{"compound": "Cu2SiSe3", "space_group": "#36", "system": "at a temperature of 600 K", "method": "r²SCAN", "κph [W/mK]": 1.9, "lattice thermal conductivity κl in the absence of isotopic disorder [W/mK]": 1.9, "phonon thermal conductivity κph in grains of size 100 nm [W/mK]": 1.2, "lattice thermal diffusivity (D_lat) [mm²/s]": 0.98, "constant-volume volumetric heat capacity ρc_v [MJ/(m³ K)]": 1.96, "anharmonic phonon linewidth as a percentage of phonon frequency (weighted by heat capacity)": 6.9}
{"compound": "Rb2SnSbH", "space_group": "#11", "system": "at a temperature of 300 K", "method": "r2SCAN+rVV10", "a-axis lattice thermal conductivity [W/mK]": 0.77, "lattice thermal conductivity κl in the b direction [W/mK]": 1.3, "c-axis phonon thermal conductivity kph [W/mK]": 0.89}
{"compound": "CuZnCr4S8", "space_group": "F-43m", "system": "at 300 K", "method": "r²SCAN", "remark": "metallic, and in good metals electrons carry most of the heat; the lattice part leaves out scattering by electrons, so may be too high", "κph [W/mK]": 16, "lattice thermal conductivity κl in the absence of isotopic disorder [W/mK]": 16, "phonon thermal conductivity κph in grains of size 100 nm [W/mK]": 6.6, "lattice thermal diffusivity (D_lat) [mm²/s]": 7.5, "constant-volume volumetric heat capacity ρc_v [MJ/(m³ K)]": 2.10, "anharmonic phonon linewidth as a percentage of phonon frequency (weighted by heat capacity)": 0.87}
{"compound": "Mg2GaVO6", "space_group": "#146", "system": "at a temperature of 300 K", "method": "r²SCAN", "κph [W/mK]": 4.0, "lattice thermal conductivity κl in the absence of isotopic disorder [W/mK]": 4.0, "phonon thermal conductivity κph in grains of size 100 nm [W/mK]": 3.1, "lattice thermal diffusivity (D_lat) [mm²/s]": 1.3, "constant-volume volumetric heat capacity ρc_v [MJ/(m³ K)]": 3.03, "anharmonic phonon linewidth as a percentage of phonon frequency (weighted by heat capacity)": 2.6}
{"compound": "Gd3AuO6", "space_group": "P-1", "system": "at 600 K", "method": "r²SCAN", "a-axis lattice thermal conductivity [W/mK]": 3.4, "lattice thermal conductivity κl in the b direction [W/mK]": 3.7, "c-axis phonon thermal conductivity kph [W/mK]": 2.7}
{"compound": "Ca3PtO6", "space_group": "#148", "system": "at a temperature of 300 K", "method": "r²SCAN", "remark": "metallic, and in good metals electrons carry most of the heat; the lattice part leaves out scattering by electrons, so may be too high", "κph [W/mK]": 6.6, "lattice thermal conductivity κl in the absence of isotopic disorder [W/mK]": 6.6, "phonon thermal conductivity κph in grains of size 100 nm [W/mK]": 3.9, "lattice thermal diffusivity (D_lat) [mm²/s]": 2.8, "constant-volume volumetric heat capacity ρc_v [MJ/(m³ K)]": 2.39, "anharmonic phonon linewidth as a percentage of phonon frequency (weighted by heat capacity)": 1.8}
{"compound": "CsDyZnTe3", "space_group": "#63", "system": "at a temperature of 300 K", "method": "r2SCAN+rVV10", "a-axis lattice thermal conductivity [W/mK]": 1.8, "lattice thermal conductivity κl in the b direction [W/mK]": 0.47, "c-axis phonon thermal conductivity kph [W/mK]": 1.1}
{"compound": "La2GeS5", "space_group": "#14", "system": "at a temperature of 600 K", "method": "r²SCAN", "a-axis lattice thermal conductivity [W/mK]": 0.85, "lattice thermal conductivity κl in the b direction [W/mK]": 0.98, "c-axis phonon thermal conductivity kph [W/mK]": 0.92}
{"compound": "LiNbO3-type NiTiO3", "system": "at a temperature of 600 K", "method": "r2SCAN+U", "κph [W/mK]": 6.3, "lattice thermal conductivity κl in the absence of isotopic disorder [W/mK]": 6.3, "phonon thermal conductivity κph in grains of size 100 nm [W/mK]": 4.8, "lattice thermal diffusivity (D_lat) [mm²/s]": 1.7, "constant-volume volumetric heat capacity ρc_v [MJ/(m³ K)]": 3.79, "anharmonic phonon linewidth as a percentage of phonon frequency (weighted by heat capacity)": 3.6}
{"compound": "CoMnAlO4", "space_group": "P4122", "system": "at 600 K", "method": "r2SCAN+U", "κph [W/mK]": 7.3, "lattice thermal conductivity κl in the absence of isotopic disorder [W/mK]": 7.3, "phonon thermal conductivity κph in grains of size 100 nm [W/mK]": 5.2, "lattice thermal diffusivity (D_lat) [mm²/s]": 1.9, "constant-volume volumetric heat capacity ρc_v [MJ/(m³ K)]": 3.74, "anharmonic phonon linewidth as a percentage of phonon frequency (weighted by heat capacity)": 3.3}
{"compound": "MgScGaO4", "space_group": "#74", "system": "at a temperature of 600 K", "method": "r²SCAN", "κph [W/mK]": 13, "lattice thermal conductivity κl in the absence of isotopic disorder [W/mK]": 13, "phonon thermal conductivity κph in grains of size 100 nm [W/mK]": 7.4, "lattice thermal diffusivity (D_lat) [mm²/s]": 3.6, "constant-volume volumetric heat capacity ρc_v [MJ/(m³ K)]": 3.51, "anharmonic phonon linewidth as a percentage of phonon frequency (weighted by heat capacity)": 2.5}
{"compound": "BeAs2", "space_group": "#14", "system": "at a temperature of 600 K", "method": "r²SCAN", "κph [W/mK]": 18, "lattice thermal conductivity κl in the absence of isotopic disorder [W/mK]": 18, "phonon thermal conductivity κph in grains of size 100 nm [W/mK]": 7.3, "lattice thermal diffusivity (D_lat) [mm²/s]": 8.6, "constant-volume volumetric heat capacity ρc_v [MJ/(m³ K)]": 2.04, "anharmonic phonon linewidth as a percentage of phonon frequency (weighted by heat capacity)": 0.92}